- GaN(0001) slab with a mixed top termination of 75% Ga–OH and 25% Ga–H2O, Cl atom (in Cl5Si2; bonded to Si; one of 5 alike) of the adsorbed product of the step O-H* + Si2Cl6 → O-Si(SiCl3)Cl2* + HCl (SiCl3 = trichlorosilyl), surface coverage 0.95 nm⁻²: r2SCAN+rVV10 (remark: the slab has an unscreened polarization field; the surface is metastable, as it has a lower form; the product may have lower forms) d_Cl-Si 2.04 Å, height relative to the topmost heavy atom of the surface before adsorption 2.7 Å
- clean Si0.5Ge0.5(100)-p(2×2) with buckled dimers, Cl atom (in Cl3Si; bonded to Si; one of 3 alike) of reacted SiCl4 (split into Cl3Si (on Ge) and Cl (on Si)), surface coverage 0.82 nm⁻²: r2SCAN+rVV10 (remark: one random arrangement of the alloy; other products may be lower) d_Cl-Si 2.04 Å, height relative to the topmost heavy atom of the surface before adsorption 2.6 Å
- amorphous HfO2 with 6.7 OH per nm², Cl atom (bonded to Si; accepting an H bond from O) of intact adsorbed SiMeCl3, coverage 0.84 per nm²: r2SCAN+rVV10 (remark: one small patch, and a learned potential made the glass; at best metastable, as a reacted form is lower; a bond of the surface opens) d_Cl-Si 2.11 Å, H-bond distance as acceptor, measured to the H on the donor O 2.20 Å, height relative to the topmost heavy atom of the surface before adsorption 0.6 Å
- hydroxylated wurtzite ZnO(0001) surface with 5.6 OH per nm² in bridge sites, Cl atom (bonded to Si, and to Zn of the surface) of intact adsorbed SiH2Cl2, surface coverage 0.92 nm⁻²: r2SCAN+rVV10 (remark: the slab has an unscreened polarization field; at best metastable, as a reacted form is lower; a bond of the surface opens) d_Cl-Si 2.19 Å, chlorine–zinc bond distance to the surface 2.46 Å, height relative to the topmost heavy atom of the surface before adsorption 1.0 Å